MACE-MPA-0 (machine-learned potential) predicts that a sheet of InGaSe2 (+2.25% biaxial strain in its plane) has an E_strain of 7.902 meV/atom and an average in-plane stress σ_2D (+ tensile, − compressive) of 1.559 N/m.
PBE+D3(BJ) gives monoclinic ordered W0.5Mo0.5S0.75Se1.25 (Pm, No. 6) ((001) in-plane biaxial strain of +2.4%, no out-of-plane cell relaxation) an average nearest-neighbor distance of 2.473 Å, a minimum first-shell distance around W of 2.414 Å and a longest W bond length in the first coordination shell of 2.554 Å.
r²SCAN gives orthorhombic ordered In0.25Sc0.75N (Pmm2, No. 25) (under biaxial strain of +2% in the (001) plane) (remark: doubtful) a m_h* (harmonic average over directions) of 0.709 m_0.
GGA-PBE predicts that a two-dimensional crystal of MgO3Sn2 (uniaxial Δa/a_0 = +4%, with a the shortest lattice vector) has an electron band mass of 0.89 m_0.
PBE+U gives Pb5HfMn4O15 (Cmm2) a maximum local spin moment of 3.410 μB.
DFT-LDA predicts that TaZrTi2N4 (C2/m) (on the lattice of HfZrTi2N4) has an electronic density of states near the Fermi level (within about 0.2 eV) of 0.422 states/eV per atom.
GGA-PBEsol gives orthorhombic ordered Zr0.5Ti0.5VO4 (C222, No. 21) an electronic density of states near the Fermi level (within about 0.4 eV) of 0.426 states/eV per atom, a spin polarization near the Fermi level of 88.69 % and a maximum local spin moment of 0.950 μB.
GGA-PBE predicts that pyrite-type RhSe2 (Pa-3) has a min. optical phonon freq. at Γ (imag. as negative) of 69.10 cm^-1.
GGA-PBE gives monoclinic ordered Ta0.5Nb0.5WAs4 (Cm, No. 8) an electronic density of states near the Fermi level (within about 0.4 eV) of 0.343 states/eV per atom.
r²SCAN predicts that rhombohedral ordered Sn0.25Ge0.625Si0.125 (R3m, No. 160) has an E_f of 0.07 eV per atom.
DFT-LDA predicts that tetragonal Cu2GeTe4Zn (I-42m, No. 121) (uniaxial strain ∥ [001]: +3%) has an atomic volume of 26.5 Å^3/atom.
DFT-LDA gives hexagonal B2NP (P-6m2, No. 187) a m_h* (harmonic average over directions) of 0.086 m_0.
vdW-DF-C09 predicts that rhombohedral GaInSe2Te (R3m, No. 160) (remark: doubtful: it includes the strain energy of another functional's geometry) has an E_f of -0.40 eV per atom.
SevenNet-0+D3(BJ) (machine-learned potential) gives trigonal ordered GaSe0.625S0.375 (P3m1, No. 156) (remark: without LO-TO splitting) an ω_max(Γ) of 307 cm^-1.
DFT-LDA predicts that monoclinic S3Se3Sn2Zr (Cm, No. 8) (remark: doubtful: the gap is so narrow that the bands may be inverted) has an electron band mass of 0.69 m_0.
SCAN predicts that Ba2NbTiO6 (P4/mmm) has an electronic density of states near the Fermi level (within about 0.2 eV) of 0.213 states/eV per atom.